First-principles data

According to r2SCAN, InHf4C2As in P-6m2 has a DOS near EF (about ±0.2 eV) of 0.368 states/eV per atom. At the PBEsol level, Co3Ni3RuTi in Amm2 (in the unit cell of TiRuNi3Al3) shows a DOS near EF (about ±0.2 eV) of 1.426 states/eV per atom, a spin polarisation near the Fermi level of -65.40 % and a largest on-site spin moment of 1.662 μ_B. According to OFR2, InNi2CoSb in P-6m2 has a DOS near EF (about ±0.2 eV) of 0.890 states/eV per atom. According to r2SCAN, RhPtCu2Al2 in Fmm2 has a DOS near EF (about ±0.2 eV) of 0.490 states/eV per atom.